First-principles data

At the r²SCAN level, rock salt LiBr shows a conduction-band effective mass of 0.37 m0.
At the r²SCAN level, B2NAs (space group P-4m2) (remark: doubtful: the gap is so narrow that the bands may be crossed or inverted) shows a calculated lowest direct bandgap of 0.017 eV.
At the r²SCAN level, tetragonal TaNb3 (space group P4/mmm, no. 123) shows a calculated band gap of 0.00 eV.
According to PBEsol, MgGeP2 (space group P3m1) (remark: doubtful) has a density of states within about 0.2 eV of the Fermi energy of 0.213 states/eV per atom.